First-principles data

Y12Ni5Sn (Immm) was studied in r2SCAN meta-GGA, where its average volume of yttrium atoms by Bader partitioning equals 21.7 Å3, its average volume of nickel atoms by Bader partitioning equals 28.2 Å3 and its average volume of tin atoms by Bader partitioning equals 47.2 Å3.

Ti3Mn2Si3 (Cmcm) was studied in r2SCAN meta-GGA, where its average volume of titanium atoms by Bader partitioning equals 11.1 Å3, its average volume of manganese atoms by Bader partitioning equals 13.2 Å3 and its average volume of silicon atoms by Bader partitioning equals 18.5 Å3.

HfSnZn2 (#123) was studied in r2SCAN meta-GGA, where its average volume of hafnium atoms by Bader partitioning equals 15.6 Å3, its average volume of zinc atoms by Bader partitioning equals 16.3 Å3 and its average volume of tin atoms by Bader partitioning equals 22.9 Å3.

Within r2SCAN+rVV10, La3GeTe2 (Immm) is found to have an average volume of lanthanum atoms by Bader partitioning of 24.5 Å3, an average volume of germanium atoms by Bader partitioning of 38.9 Å3 and an average volume of tellurium atoms by Bader partitioning of 42.4 Å3.

Within r2SCAN meta-GGA, Al2MoZn (#139) is found to have an average volume of molybdenum atoms by Bader partitioning of 23.3 Å3, an average volume of zinc atoms by Bader partitioning of 14.2 Å3 and an average volume of aluminum atoms by Bader partitioning of 10.5 Å3.

CrMg6O8Zn (#123) was studied in r2SCAN+U, where its average volume of magnesium atoms by Bader partitioning equals 4.5 Å3, its average volume of zinc atoms by Bader partitioning equals 8.5 Å3, its average volume of chromium atoms by Bader partitioning equals 9.0 Å3 and its average volume of oxygen atoms by Bader partitioning equals 13.5 Å3.

Within r2SCAN+rVV10, CdF8H2Pd (#12) is found to have an average volume of cadmium atoms by Bader partitioning of 15.2 Å3, an average volume of palladium atoms by Bader partitioning of 10.4 Å3, an average volume of hydrogen atoms by Bader partitioning of 0.8 Å3 and an average volume of fluorine atoms by Bader partitioning of 14.5 Å3.

Within r2SCAN+rVV10, K2OsBr6 (C2/m) is found to have an average volume of potassium atoms by Bader partitioning of 22.0 Å3, an average volume of osmium atoms by Bader partitioning of 15.4 Å3 and an average volume of bromine atoms by Bader partitioning of 34.5 Å3.

Within r2SCAN+rVV10, Se3Yb2 (#70) is found to have an average volume of ytterbium atoms by Bader partitioning of 15.1 Å3 and an average volume of selenium atoms by Bader partitioning of 35.6 Å3.

Within r2SCAN meta-GGA, Ag2Al6Ga (#71) is found to have an average volume of silver atoms by Bader partitioning of 20.6 Å3, an average volume of gallium atoms by Bader partitioning of 18.7 Å3 and an average volume of aluminum atoms by Bader partitioning of 14.9 Å3.

NNbTi2Zn (#123) was studied in r2SCAN meta-GGA, where its average volume of titanium atoms by Bader partitioning equals 11.5 Å3, its average volume of niobium atoms by Bader partitioning equals 16.9 Å3, its average volume of zinc atoms by Bader partitioning equals 19.8 Å3 and its average volume of nitrogen atoms by Bader partitioning equals 10.7 Å3.

Al5Au3Ca2 (#36) was studied in r2SCAN meta-GGA, where its average volume of calcium atoms by Bader partitioning equals 13.1 Å3, its average volume of gold atoms by Bader partitioning equals 35.4 Å3 and its average volume of aluminum atoms by Bader partitioning equals 12.0 Å3.

LaCuCl4 (I41/amd) was studied in r2SCAN+rVV10, where its average volume of lanthanum atoms by Bader partitioning equals 20.1 Å3, its average volume of copper atoms by Bader partitioning equals 15.1 Å3 and its average volume of chlorine atoms by Bader partitioning equals 31.3 Å3.

Cu3PdPt12 (#123) was studied in r2SCAN meta-GGA, where its average volume of palladium atoms by Bader partitioning equals 13.4 Å3, its average volume of platinum atoms by Bader partitioning equals 15.9 Å3 and its average volume of copper atoms by Bader partitioning equals 9.8 Å3.

Within r2SCAN meta-GGA, Al2AuPd9 (#123) is found to have an average volume of palladium atoms by Bader partitioning of 16.3 Å3, an average volume of gold atoms by Bader partitioning of 17.3 Å3 and an average volume of aluminum atoms by Bader partitioning of 7.1 Å3.

Within r2SCAN meta-GGA, BaYCuO3 (Cmcm) is found to have an average volume of barium atoms by Bader partitioning of 26.0 Å3, an average volume of yttrium atoms by Bader partitioning of 12.8 Å3, an average volume of copper atoms by Bader partitioning of 15.7 Å3 and an average volume of oxygen atoms by Bader partitioning of 15.9 Å3.

Ag8SiS6 (Pna21) was studied in r2SCAN meta-GGA, where its average volume of silver atoms by Bader partitioning equals 19.2 Å3, its average volume of silicon atoms by Bader partitioning equals 5.8 Å3 and its average volume of sulfur atoms by Bader partitioning equals 23.1 Å3.

Within r2SCAN meta-GGA, In4Sn (#12) is found to have an average volume of indium atoms by Bader partitioning of 26.2 Å3 and an average volume of tin atoms by Bader partitioning of 27.8 Å3.

Within r2SCAN meta-GGA, tetragonal CoRh2Sb is found to have an average volume of rhodium atoms by Bader partitioning of 15.8 Å3, an average volume of cobalt atoms by Bader partitioning of 10.8 Å3 and an average volume of antimony atoms by Bader partitioning of 15.9 Å3.

Within r2SCAN meta-GGA, AuCu6Zn12 (#148) is found to have an average volume of copper atoms by Bader partitioning of 13.0 Å3, an average volume of gold atoms by Bader partitioning of 20.1 Å3 and an average volume of zinc atoms by Bader partitioning of 12.7 Å3.

Within r2SCAN meta-GGA, Al2La5 (#72) is found to have an average volume of lanthanum atoms by Bader partitioning of 29.8 Å3 and an average volume of aluminum atoms by Bader partitioning of 35.5 Å3.

CsCu3Er2S5 (#63) was studied in r2SCAN meta-GGA, where its average volume of cesium atoms by Bader partitioning equals 31.9 Å3, its average volume of erbium atoms by Bader partitioning equals 14.4 Å3, its average volume of copper atoms by Bader partitioning equals 13.9 Å3 and its average volume of sulfur atoms by Bader partitioning equals 25.2 Å3.

AgCsI8In2 (#147) was studied in r2SCAN+rVV10, where its average volume of cesium atoms by Bader partitioning equals 44.0 Å3, its average volume of silver atoms by Bader partitioning equals 20.7 Å3, its average volume of indium atoms by Bader partitioning equals 21.9 Å3 and its average volume of iodine atoms by Bader partitioning equals 49.1 Å3.

Within r2SCAN meta-GGA, Co12Mn5Y2 (#166) is found to have an average volume of yttrium atoms by Bader partitioning of 14.6 Å3, an average volume of manganese atoms by Bader partitioning of 11.8 Å3 and an average volume of cobalt atoms by Bader partitioning of 14.0 Å3.